Simulation summary

formula, space group, system, method, remark, surface formation energy [J/m2], expt.
hafnium titanium nitride (HfTi2N3), Immm, "(001) slab, 18.3 Å thick", PBEsol, -, 2.98, -
hafnium vanadium nitride (HfVN2), P-6m2, "(11-20) slab, 8.9 Å thick", PET-OMat-S (machine-learned potential), -, 1.34, -
Al5P4As(11-20) surface, R3m, 7.8 Å thick, revPBE+D3, doubtful: it includes the strain energy of another functional's geometry, 1.13, -
CdInAlO4, R3m, "(11-20) surface, 6.6 Å film", PBEsol, -, 0.92, -
monoclinic lithium carbonate(001) surface, -, 11.5 Å thick, PBEsol, doubtful: it includes the strain energy of another functional's geometry, 0.32, -
intermetallic HfZrNi2Sn2(11-20) surface, R3m, 8.5 Å thick, PET-OMat-S (machine-learned potential), -, 1.78, -
monoclinic InGaO3, C2/m, "(100) surface, 12.7 Å film", PBE, doubtful: it includes the strain energy of another functional's geometry, 0.36, -
Mn2Cu3, C2/m, "(100) surface, 3.7 Å film", PET-OMat-S (machine-learned potential), -, 1.69, -
tungsten ruthenium oxide (WRuO4), Cmmm, "(100) slab, 13.5 Å thick", PET-MAD-S 1.6 (machine-learned potential), -, 1.50, -
In2PSb(11-20) surface, P3m1, 4.4 Å thick, PBE, -, 0.28, -
Ba2Sn, Pnma, "(010) surface, 5.5 Å film", PBEsol, -, 0.43, -
Zr5CN4(100) surface, C2/m, 18.7 Å thick, r2SCAN, doubtful: it includes the strain energy of another functional's geometry, 2.69, -
ThCr2Si2-type BaRu2As2, I4/mmm, "(101) surface, 11.8 Å film", PET-MAD-S 1.6 (machine-learned potential), -, 1.36, -
Ta2C, R-3m, "(11-20) surface, 7.7 Å film", PBEsol, -, 3.68, -
tantalum niobium nitride (TaNb3N4), Imm2, "(100) slab, 7.4 Å thick", SevenNet-0 (machine-learned potential), -, 1.63, -
TaVO5, P21/m, "(010) surface, 3.7 Å film", SevenNet-l3i5 (machine-learned potential), -, 0.46, -
face-centered cubic tin(111) surface, -, 5.6 Å thick, PET-OMat-S (machine-learned potential), -, 0.24, Sn (I41/amd): mean surface energy 0.685 J/m² (at the melting point)
palladium nickel silicide (PdNiSi2), Pmn21, "(100) slab, 5.1 Å thick", r2SCAN, -, 1.56, -
V2SeS(100) surface, Pmmn, 6.4 Å thick, SevenNet-0 (machine-learned potential), -, 0.75, -
wurtzite aluminum antimonide(11-20) surface, -, 6.5 Å thick, RPBE, doubtful: it includes the strain energy of another functional's geometry, 0.42, -
intermetallic CuAl3(010) surface, R-3m, 8.4 Å thick, r2SCAN, doubtful: it includes the strain energy of another functional's geometry, 1.08, -
GeSiO4, C2221, "(110) surface, 5.1 Å film", MACE-MPA-0 (machine-learned potential), -, 0.55, -
B1 aluminum nitride(001) surface, -, 10.1 Å thick, r2SCAN, doubtful: it includes the strain energy of another functional's geometry, 1.60, -
ruthenium nickel germanide (RuNiGe2), Pmn21, "(100) slab, 9.4 Å thick", PET-OMat-S (machine-learned potential), -, 1.41, -
CdHgSSe, P3m1, "(11-20) surface, 6.3 Å film", LDA, -, 0.37, -
Al5NP4(100) surface, Imm2, 7.5 Å thick, PBE+D3(BJ), doubtful: it includes the strain energy of another functional's geometry, 1.09, -
hcp Ru, P63/mmc, "(10-10) surface, 7.0 Å film", AM05, doubtful: it includes the strain energy of another functional's geometry, 3.52, -
Te2GeO6(010) surface, P21/c, 10.3 Å thick, PBEsol, -, 0.79, -
TiGeSi(100) surface, Fdd2, 6.2 Å thick, PW91, doubtful: it includes the strain energy of another functional's geometry, 1.73, -
intermetallic Pd2Au3Ag(100) surface, C2/m, 4.6 Å thick, r2SCAN, -, 1.11, -
zinc-blende indium antimonide(110) surface, -, 11.7 Å thick, LDA (VWN), doubtful: it includes the strain energy of another functional's geometry, 0.50, -
MnCo, Pm-3m, "(110) surface, 6.0 Å film", MEAM (force field), -, 1.81, -